Computed values

Formula & Symmetry & Functional & Result \\
\hline
RbF·2H2O & Pmc21 & r2SCAN+rVV10 & E_f -1.5 eV/atom \\
HfVO4 & C2/m & r2SCAN+U & dNN(V–O) 1.67 Å; dNN(Hf–O) 2.01 Å \\